- ZrCu2In [Fm-3m], at 6 GPa: PBEsol compression modulus 160 GPa
- CaMgAg [I4mm, #107]: PBEsol compression modulus 41 GPa